Computed values

At the rev-vdW-DF2//r²SCAN+rVV10 level, the reaction HfBr2* + F* + SiBr4(g) → HfBr3* + SiFBr3(g) at a top Hf atom (originally bonded to 6 F; already out on the surface, 6.3 Å from its lattice site) on fluorinated m-HfO2(-111) with 18.3 F/nm² (restructured surface, 1.31 nm² supercell) (remark: not checked against measurements; the surface has many rebuilt forms, and lower ones may exist; the surface is metastable, as it has a lower form) shows a ligand-uptake reaction energy of -0.19 eV.

According to r2SCAN, a Zn atom (neighbours O at 1.97, 1.98 and 2.00 Å; nearest metal Zn at 2.81 Å; 1.9 Å from the defect) at an O vacancy with one H 2.0 Å away (charge 0; as H on metal; the missing O was bonded to 4 Zn; the metals nearest to the vacant site are Zn at 1.9 Å, Zn at 1.9 Å, Zn at 2.3 Å, Zn at 2.4 Å and Zn at 3.4 Å) in amorphous ternary oxide containing indium and zinc in a mole ratio of 1 to 5 (remark: not checked against measurements; a learned potential made the glass; it may ionize in a larger cell; the isotropic part lacks core polarization; this form is never the stable one in HSE06) has a ⁶⁷Zn isotropic hyperfine parameter A_iso of 209 MHz, a zinc-67 principal hyperfine parameter A of smallest magnitude of 201 MHz, a ⁶⁷Zn hyperfine principal value (intermediate in magnitude) of 202 MHz and a ⁶⁷Zn HFC tensor principal value of greatest magnitude of 224 MHz.

According to RPBE//rev-vdW-DF2, Ru(C6H6)(chd) adsorbed on Ru(10-15) precovered with 11.8 H per nm² (1.69 nm² cell, chd: 1,3-cyclohexadiene) (remark: the same calculation in rev-vdW-DF2 missed its lab check on clean surfaces; an adsorbate's ring lies on the surface, and has nearly left its metal) has a chemisorption or physisorption energy (negative if bound) of 0.30 eV.

According to rev-vdW-DF2, the adsorbate cyclo[CCCCCHCH] on a Ti5Si3(0001) slab with Si and Ti both in the terminating layer (remark: the program warned about an electronic state) has a q_ads (Bader) of -2.80 e, a Δφ on adsorption at 1.44 nm² per adsorbate of -0.02 eV and a highest harmonic wavenumber of the adsorbate of 3079 cm-1.

At the r²SCAN molecular dynamics level, the recoil ejection of W from the surface of initially adsorbate-free W(110) slab with O added at an areal density of 1.2 nm⁻² (outward normal kick, W site with 10 W-W and 1 W-O bonds to the surface, 1.16 Å down from the uppermost atom, 0.85 nm² surface cell at 0 K) (remark: this method missed its lab check on differences between elements' cohesive energies; the free atom's calculated spin isn't the real one's; it probably has to squeeze past another atom) shows a threshold energy for recoil ejection of 10.9 eV and a minimum recoil energy for ejection over the removal energy at frozen geometry of 1.05.

At the r²SCAN+rVV10 level, the reaction Si-N + HCl → Si-Cl + H-N of one molecule with one Si-N bond in amorphous Si4O5N2 (at one 1.73 Å bond picked as typical, with the attacked Si bonded to 2 O and 2 N, and the leaving N to 3 Si at angles of 123° and 125° to the bond) (remark: this method missed its lab check on reaction energies; a learned potential made the glass; the attacked bond doesn't fully break) shows a ΔGr (T = 25 °C, pi = 1 bar for every gas) of 0.92 eV, a ΔGr (T = 400 °C, pi = 1 bar for every gas) of 1.52 eV and a ΔGr (T = 900 °C, pi = 1 bar for every gas) of 2.31 eV.

According to HISS, a boron-for-aluminum substitution complexed with a nitrogen vacancy in AlN (μ_tot(q = +2) = 1 μB, μ_tot(q = +1) = 0 μB) (remark: such values missed their lab check) has a structural relaxation energy of the q = +2 state from the atomic positions of the q = +1 state of 1.22 eV, a Huang–Rhys S of the final charge state +2 after a vertical transition at the geometry of charge state +1 of 31, an accepting-mode phonon energy ħΩ for charge state +2, along the +2/+1 configuration coordinate of 34 meV, a structural relaxation energy of the q = +1 state from the atomic positions of the q = +2 state of 1.29 eV, a Huang–Rhys S of the final charge state +1 after a vertical transition at the geometry of charge state +2 of 27 and an accepting-mode phonon energy ħΩ for charge state +1, along the +2/+1 configuration coordinate of 43 meV.

According to rev-vdW-DF2, the Sn_Si defect in the topmost plane of the Si-terminated (021) surface of ZrSi2 (c < a < b setting) (remark: this method missed its lab check on pure metals) has a substitutional energy of Sn at the Si site (reference states: crystalline α-Sn and Si) of -0.25 eV and an impurity segregation energy, E(this site) − E(same site type 5.6 Å deep) of -1.52 eV.

At the r²SCAN+rVV10 level, the reaction Si-N + HCl → Si-Cl + H-N of one molecule with one Si-N bond in amorphous Hf2Si2O5N2 (at one 1.72 Å bond picked as typical, with the attacked Si bonded to 2 O and 2 N, and the leaving N to 3 Si at angles of 109° and 128° to the bond, before the molecule comes) (remark: a learned potential made the glass) shows a Bader charge on the attacked Si atom of 3.15 e and a Bader charge of the leaving nitrogen of -2.31 e.

At the r2SCAN level, palladium at an interstitial site in ordered Mg0.25Zn0.75Se [P-43m] (alloy with ordered site occupancies) shows a Bader charge on Pd for defect charge state q = +1 of 0.07 e and a Bader charge on Pd for defect charge state q = 0 of -0.32 e.

At the r²SCAN+rVV10//rev-vdW-DF2 level, Ni(iPr-amd) adsorbed on Al-terminated NiAl(100) (iPr-amd: N,N'-diisopropylacetamidinate) (remark: the same calculation in rev-vdW-DF2 missed its lab check) shows a formation energy relative to Ni(s), CH4(g), NH3(g) and H2(g) of 4.89 eV.

At the r²SCAN+rVV10 level, the etch step *In + *PH2 + HF(g) → *In-F + PH3(g) (HF turning PH2 into PH3; once the site has reacted with 2 HF) on clean InP(110) (1.47 nm² slab model) (remark: not checked against measurements; a better way to the gas may need less) shows an energy required to desorb the volatile reaction product of 1.24 eV.

According to r²SCAN with half a core hole, an O atom (neighbours In at 2.07 Å (which has 6 O), In at 2.16 Å (6 O), In at 2.23 Å (6 O), In at 2.41 Å (6 O)) in a-In–Ga–Zn–O with cation ratio In:Ga:Zn = 4:1:1 (pristine, quenched model 7, 1 eV broadening, energies calibrated against the measured ZnO peak) (remark: not checked against measurements; a learned potential made the glass) has an O K-edge XAS peak cross-section (1st of 2 peaks) of 0.97 Mb and a peak absorption cross section at the oxygen K edge (2nd peak out of 2) of 1.07 Mb.

At the r2SCAN level, a boron-for-gallium substitution complexed with a manganese-for-gallium substitution in GaN (charge 0, C1 symmetry, local vibrational mode: the 2nd highest of 9) (remark: may lie within the host's longitudinal optical band) shows a harmonic frequency ω of 755 cm-1 and a harmonic wavenumber ν̃ after ¹¹B → ¹⁰B isotope substitution of the defect boron atom of 769 cm-1.

At the HSE06 level, a palladium-for-boron substitution in cubic BAs (remark: less sure for a partly filled d or f shell) shows an ε(0/1+) − Ev of 0.54 eV, an Ec − ε(0/1+) of 1.29 eV, an ε(1-/0) − Ev of 1.15 eV and an Ec − ε(1-/0) of 0.67 eV.

According to HSE06 + one-dimensional multiphonon theory, W on Al's site in α-Al2O3 [R-3c] (net spin 1 μB at charge +2 and 2 μB at charge +1) (remark: a lower state was found; from an extrapolated curve; such values missed their lab check badly, and real capture can be far faster) has a σp(T = 300 K) for direct multiphonon capture of a hole at a defect of charge +1 of 2.1e-24 cm², a σp(T = 450 K) for direct multiphonon capture of a hole at a defect of charge +1 of 1.5e-23 cm², a hole trapping coefficient at 300 K via direct multiphonon emission, trap charge state +1 prior to capture of 1.7e-17 cm³/s and an Ea of the hole-capture cross-section σp(T) around 300 K (initial charge state q = +1) of 0.11 eV.

At the r²SCAN+rVV10 level, the band of the symmetric N-C stretch of CH3 bonded to N (2 modes per cell) at the reacting site after the step O-H* + HfCp(NMe2)3 → O-Hf(C5H5)(NMe2)2* + HNMe2 on hydroxylated (101) face of α-cristobalite SiO2 with 4.9 OH nm⁻² present as single silanols (A_cell = 1.6 nm²) (remark: not checked against measurements; the product may have lower forms) shows an infrared intensity per cell for polarization perpendicular to the surface of 15 km/mol.

At the rev-vdW-DF2 level, the band of the C-H stretch of CH3 bonded to N (3 modes per cell) at the reacting site after the step C-H* + Hf(NMe2)4 → C-Hf(NMe2)3* + HNMe2 on H-passivated diamond(111) with a single H on each top-layer C (A_cell = 0.9 nm²) (remark: the product may have lower forms) shows an intensity-weighted centroid of the harmonic frequencies of 3039 cm-1.

According to one-shot HSE06 on r²SCAN+rVV10 orbitals and geometries, a free-standing (111) film of 5 cation layers cut from cubic (fluorite, Fm-3m) CeO2 (with 3 HF taken up on each face per 51 Å² cell) (remark: not checked against measurements) has a specific surface energy (mean of both faces, relative to the crystal and free HF at 0 K) of -0.3 J/m², a relative energy vs. bulk cubic Fm-3m phase and free HF at 0 K of -103.9 meV per cation and an E_ads per HF on the clean slab (negative if exothermic) of -1.198 eV.

At the ωB97X-D3(BJ) level, gaseous Co(CO)(NO)(NMe3)⁻ (doublet, anion of: carbonyl(nitrosyl)(trimethylamine)cobalt) shows a centre-to-ligand Co–C distance of 1.737 Å, a minimum Co–N distance between central atom and ligand of 1.814 Å, a longest Co–N distance from the central atom to a ligand of 2.216 Å, a narrowest C–Co–N angle of 105 degrees, a largest ∠C–Co–N of 159 degrees and a θ_N-Co-N of 96 degrees.

At the r2SCAN level, MgZnO2 (Pmc21) with Nb on 6.25% of the Zn sites (1.3×10²¹ cm⁻³) (ordered alloy, periodic array of neutral dopants, at the undoped r2SCAN lattice, no spin-orbit coupling) (remark: not checked against measurements) shows an EF relative to the CB edge of 1.046 eV.

At the optB88-vdW//rev-vdW-DF2 level, AlBrCl/D0_23-ZrAl3(110) (Al-terminated) (remark: the same calculation in rev-vdW-DF2 missed its lab check) shows a formation energy relative to Al(s), HBr(g), HCl(g) and H2(g) of -3.64 eV.

According to r2SCAN, a Zn atom (bonded to 4 O; 3.34 Å from the defect) at an O vacancy with one H 3.6 Å away (charge -1; as H on metal; the missing O was bonded to 1 In, 2 Ga and 1 Zn; the metals nearest to the vacant site are Ga at 1.3 Å, In at 1.7 Å, Zn at 2.7 Å, Ga at 3.1 Å and Zn at 3.3 Å) in amorphous In-Ga-Zn oxide (In:Ga:Zn = 2:1:3) (remark: such values missed their lab check; a learned potential made the glass; metals trap two of the electrons, and in HSE06 such forms are almost never as stable as charge +1) has a zinc-67 quadrupolar coupling C_Q of 16.0 MHz and a quadrupolar asymmetry parameter ηQ of 0.68.

According to RPBE on rescaled r²SCAN geometries, the Cl-O pair (Cl off-centre on a vacant Ir site and O off-centre on a vacant Ir site) in Ir [Fm-3m] (108-site supercell, 2.23 Å apart, on lattice sites 2.72 Å apart, sharing no host neighbours, Cl beside 4 Ir, O beside 2 Ir) (remark: the same calculation in r2SCAN missed its lab check on indium's pairs in Cu and Ag; may include binding to the vacancies beside the guests; the interaction reaches far, so further shells and periodic images may matter) has a pair binding energy (positive when binding is favorable) of 0.873 eV.

According to r²SCAN on r²SCAN+rVV10 geometries, a free film of α-PbO2-type (Pbcn) GeO2 (chemical potential of water -1.0 eV, referenced to the energy of a free H2O molecule at 0 K, from bulk and surface energies alone) (remark: the same calculation in r2SCAN+rVV10 missed its lab check; rough under about 2 nm) has a thickness below which it is more stable than the rutile (P42/mnm) phase (at that phase's density) of 0.63 nm.

At the HSE06 level, N on O's site near the interface of Al2O3 on GaN(0001) (4.7 Å into the amorphous Al2O3 from interface 1, the Ga face, (0001), of GaN against Al2O3, at a site bonded to 3 Al) (remark: one site in one model; the glass itself may hold the carrier; this method missed its lab check) shows a (+1/0) charge transition level above the VBM of GaN of 0.18 eV, an E_CBM(GaN) − ε(+1/0) of 3.03 eV, a (+1/0) charge transition level above the a-Al2O3 VBM of 1.10 eV and an Ec − E(+1/0), amorphous Al2O3 of 4.34 eV.

At the HSE06 level, an oxygen interstitial in monoclinic ZrO2 (μ_tot(q = 0) = 0 μB, μ_tot(q = -1) = 1 μB) (remark: a lower electronic state was found; one charge is never the lowest (negative U); one vibration describes it poorly; from an extrapolated curve; such values missed their lab check) shows a Huang–Rhys S of the final charge state -1 after a vertical transition at the geometry of charge state 0 of 120.

At the r²SCAN+rVV10 on rev-vdW-DF2 geometries level, an ordered monolayer of the carboxylic acid C19H38O2 (R-COOH → RCOO* + ½ H2, R = octadecyl) on bare tetragonal W2N(001), of the β-Mo2N type (3.64 molecules per nm², 2 per cell) (remark: this kind of calculation missed its lab check; such changes were mostly too negative) shows a Φ_coated − Φ_uncoated of -1.23 eV.

According to r²SCAN+rVV10 on rev-vdW-DF2 geometries, an ordered monolayer of the phosphonic acid C4H11O3P (R-PO(OH)2 → RPO3H* + ½ H2, R = butyl) on bare Ti(0001) (4.49 molecules per nm², 1 per cell) (remark: this kind of calculation missed its lab check; r2SCAN+rVV10's magnetism here may be an artefact; such changes were mostly too negative; without spin, though the layer may be magnetic) has a Φ_coated − Φ_uncoated of -2.48 eV.

According to PBEsol ΔSCF on r²SCAN+rVV10 geometries, a surface Hf atom (bonded to 6 O, and to Cl of the adsorbate; 1.9 Å below the adsorbate-free surface's top heavy atom; one of 3 alike) beside reacted GeCl4 (split into Cl3Ge (on Hf and O) and Cl (on Hf)) on monoclinic HfO2(-111) hydroxylated to 2.3 bridged and 2.3 terminal OH groups/nm² (areal coverage of 0.76 per square nanometer) (remark: its lab check passed, but had no case like this; other products may be lower; less sure for a transition metal in a compound) has a XPS chemical shift of Hf 4f7/2 from the substrate component of 0.07 eV.

At the ωB97M-V/SMD//B3LYP-D4 with 12 explicit outer waters level, the [TiCl(OH)3(H2O)2]/[TiCl(OH)3(H2O)2]⁻ half-cell couple (aq) (remark: the method's mean absolute error on like measurements is 0.19 V) shows a standard reduction potential on the SHE scale of -0.27 V.

At the HISS level, a Ga dangling bond (backed by three N) with added NH2 near the interface of HfO2 on GaN(0001) (at a depth of 0.7 Å in GaN, measured from interface 1 between its Ga face (0001) and HfO2) (remark: one site in one model; a metastable level in HSE06; a lower structure may be missing; the passivant also bonds to other atoms; its depth differs with its charge; the same calculation in HSE06 missed its lab check) shows a (+2/+1) charge transition level above the VBM of GaN of 1.81 eV and a (+1/0) charge transition level above the VBM of GaN of 0.47 eV.